Computed values

scission of C₂H₅* into C₂H₄* and H* on γ-TiAl(110) terminated by Al
functional: harmonic transition-state theory on r²SCAN+rVV10//rev-vdW-DF2
remark: the same calculation in rev-vdW-DF2 missed its lab check on barriers; the slab's lower magnetic state isn't used
log10 kf(200 °C) in s⁻¹: 3.3
log10 kf(300 °C) in s⁻¹: 4.9
log10 kf(400 °C) in s⁻¹: 6.0
common logarithm of the rate constant of the back reaction in s⁻¹ per site, at 300 °C and unit coverages: 6.4

*SiH₃F → *SiH₃ + *F on NiSi₂(111) (Si-terminated)
functional: harmonic transition-state theory on r²SCAN+rVV10//rev-vdW-DF2
remark: the same calculation in rev-vdW-DF2 missed its lab check on barriers
log10 kf(200 °C) in s⁻¹: 2.2
log10 kf(300 °C) in s⁻¹: 3.9
log10 kf(400 °C) in s⁻¹: 5.1
common logarithm of the rate constant of the back reaction in s⁻¹ per site, at 300 °C and unit coverages: -4.6
base-10 logarithm of the reactive sticking coefficient at 300 °C: -9.0

reaction RuO(dmpd)* → RuO* + dmpd* on Ru(0001), dmpd: 2,4-dimethylpentadienyl
functional: harmonic transition-state theory on optB88-vdW//rev-vdW-DF2
remark: the same calculation in rev-vdW-DF2 missed its lab check on barriers; the barrier may be far too high, as the path may not begin at the reactant's lowest pose; an earlier saddle may be higher
log10 kf(200 °C) in s⁻¹: 2.1
log10 kf(300 °C) in s⁻¹: 4.0
log10 kf(400 °C) in s⁻¹: 5.3
common logarithm of the rate constant of the back reaction in s⁻¹ per site, at 300 °C and unit coverages: 3.5

MoSi₂(101̄1) surface reaction CH₂CHCHC* → CHCHCHC* + H* (hexagonal crystal structure, Si-terminated slab)
functional: harmonic transition-state theory on optB88-vdW//rev-vdW-DF2
remark: the same calculation in rev-vdW-DF2 missed its lab check on barriers; the barrier may be too low, as DFT didn't follow the whole path
log10 kf(200 °C) in s⁻¹: 4.6
log10 kf(300 °C) in s⁻¹: 6.1
log10 kf(400 °C) in s⁻¹: 7.1
common logarithm of the rate constant of the back reaction in s⁻¹ per site, at 300 °C and unit coverages: 4.4

*CH₃C(CH₂)CH₃ → *CH₃C(CH₂)CH₂ + *H on Mo₃Si(110) (Si-terminated)
functional: harmonic transition-state theory on rev-vdW-DF2
remark: this method missed its lab check on barriers
log10 kf(200 °C) in s⁻¹: 7.8
log10 kf(300 °C) in s⁻¹: 8.5
log10 kf(400 °C) in s⁻¹: 9.0
common logarithm of the rate constant of the back reaction in s⁻¹ per site, at 300 °C and unit coverages: 9.1
base-10 logarithm of the reactive sticking coefficient at 300 °C: -2.9

the reaction TaNI3* + H* → TaNI2* + HI* on N-terminated ε-TaN(10-11)
functional: harmonic transition-state theory on r²SCAN+rVV10//rev-vdW-DF2
remark: the same calculation in rev-vdW-DF2 missed its lab check on barriers; the barrier may be too low, as DFT didn't follow the whole path; the saddle is mainly another motion than the bond's breaking
base-10 logarithm of the per-site forward rate constant in s⁻¹ at 200 °C and unit coverages: -15.2
base-10 logarithm of the per-site forward rate constant in s⁻¹ at 300 °C and unit coverages: -10.1
base-10 logarithm of the per-site forward rate constant in s⁻¹ at 400 °C and unit coverages: -6.5
common logarithm of the rate constant of the back reaction in s⁻¹ per site, at 300 °C and unit coverages: 5.4

CH₃NCH₂CHN(CH₃)CH₃(a) → CH₃NCH₂CHN(CH₂)CH₃(a) + H(a) on NiSi(111)-Ni/Si
functional: harmonic transition-state theory on optB88-vdW//rev-vdW-DF2
remark: the same calculation in rev-vdW-DF2 missed its lab check on barriers
log10 kf(200 °C) in s⁻¹: 3.3
log10 kf(300 °C) in s⁻¹: 5.2
log10 kf(400 °C) in s⁻¹: 6.5
common logarithm of the rate constant of the back reaction in s⁻¹ per site, at 300 °C and unit coverages: 2.9

reaction HMe-amd* → Me-amd* + H* on Al-terminated θ-CuAl2(001), HMe-amd: N,N'-dimethylacetamidine, Me-amd: N,N'-dimethylacetamidinate
functional: harmonic transition-state theory on rev-vdW-DF2
remark: this method missed its lab check on barriers
log10 kf(200 °C) in s⁻¹: 4.9
log10 kf(300 °C) in s⁻¹: 6.5
log10 kf(400 °C) in s⁻¹: 7.7
common logarithm of the rate constant of the back reaction in s⁻¹ per site, at 300 °C and unit coverages: 2.8
base-10 logarithm of the reactive sticking coefficient at 300 °C: 0.0